Simulation summary

At the r2SCAN+rVV10 level, an In13P11S3(110) slab (Cc, no. 9) shows a specific surface energy of 0.83 J/m2. At the r2SCAN+D4 level, HfZrPt2GeSi (P21/m, no. 11) shows a G-modulus of 101 GPa and a Young's modulus of 258 GPa. At the DFT-r2SCAN level, Cr3Co7Ga6 (R-3m) shows a net magnetization of 0.30 Bohr magnetons per atom. At the DFT-r2SCAN level, Ba2Bi2OSe4 (Pnma, no. 62) shows a ΔEf of -1.50 eV per atom. According to DFT-r2SCAN, ZrMo2N4 (Pbcn, no. 60) has a calculated smallest direct gap of 1.19 eV. At the DFT-r2SCAN level, a Co2AlSi2(0001) slab (P-3m1, no. 164) (no spin) shows a specific surface energy of 1.78 J/m2. At the DFT-r2SCAN level, Hf3Se (Cmcm) shows a volumetric mass density of 12.76 g/cm³, an energy relative to competing phases of 64 meV atom⁻¹, a crystal binding energy relative to isolated atoms of 6.04 eV per atom and a total density of states (TDOS) at EF of 0.55 per eV per atom. At the DFT-r2SCAN level, TiVN2 (I41/amd, no. 141) shows a G-modulus of 184 GPa and a Young's modulus of 451 GPa. At the DFT-r2SCAN level, La2WO5 (P4/m, no. 83) shows a net magnetization of 0.00 Bohr magnetons per atom. According to r2SCAN+rVV10, HgGaBiSe (P63mc, no. 186) has a ΔEf of -0.16 eV per atom. At the r2SCAN+rVV10 level, InSn2As (R3m, no. 160) shows a G-modulus of 26 GPa and a Young's modulus of 65 GPa. According to r2SCAN+rVV10, SrSnGe (P-3m1, no. 164) has a net magnetization of 0.00 Bohr magnetons per atom. At the r2SCAN+U level, Ag3NiNbO5 (P-1) shows a volumetric mass density of 6.82 g/cm³ and an energy relative to competing phases of 11 meV atom⁻¹. At the r2SCAN+rVV10 level, Au3SbSe4 (C2/m, no. 12) (no spin) shows a volume per atom of 24.6 Å^3/atom. At the DFT-r2SCAN level, TiCu3Si3 (P6/mmm) shows a net magnetization of 0.00 Bohr magnetons per atom. At the r2SCAN+rVV10 level, Cs2SnI4 (Cmce, no. 64) shows a ΔEf of -1.25 eV per atom. According to r2SCAN+U, Mn3SiO8 (P2/m) has a spin-spiral energy gain over the lowest collinear state of 1.4 meV per magnetic atom, a twist rate of the spin spiral of 253 ° per nm, a spin-spiral period of 14 Å and a deviation from collinearity of the nearest mutually rotated spins in the spin spiral of 71 degrees. At the r2SCAN+rVV10 level, Ag3GaI4 (Pmna, no. 53) shows a calculated bandgap of 1.72 eV. At the DFT-r2SCAN level, LiHgPb2 (Pmma) shows a ΔEf of -0.17 eV per atom. At the DFT-r2SCAN level, CaIr3 (P63/mmc) shows a volume per atom of 17.5 Å^3/atom. At the r2SCAN+U level, MnTi2O4 (P41) shows a bulk modulus B of 161 GPa. According to DFT-PBEsol, Ti4CrFeC4H2 (P4mm, no. 99) has a maximum local magnetic moment of 1.02 μ_B, a magnetization of 0.06 T, an absolute value of the spin polarization at EF of 5 % and an energy by which FM order is favored over the best competing order of -5 meV per magnetic atom. At the DFT-r2SCAN level, Ba7Ir6O19 (C2/m) shows an energy gain ΔE of the lowest spin order identified, collinear or noncollinear, vs. the candidate's own order of 3.4 meV per magnetic atom, a non-collinear energy gain ΔE at fixed cell and atomic positions of 0.0 meV per magnetic atom, an E(lowest collinear) − E(noncollinear) of 0.0 meV per magnetic atom, a noncoplanar stabilization energy relative to the most stable coplanar or collinear spin configuration of 0.0 meV per magnetic atom, an energy of the FM state above the lowest magnetic order (collinear or noncollinear) of 10 meV per magnetic atom and a magnetisation with non-collinear order allowed of 0.00 T. According to r2SCAN+U with independent particles and r2SCAN+U's gap, at 589 nm, V2SiO4 (Fd-3m) (gap: own, wavelength: 589, thickness: 500) has an index of refraction at λ = 589 nm (if hν is below the direct bandgap) of 2.25 and an optical birefringence at λ = 589 nm (provided ħω is below the direct bandgap) of 0.058.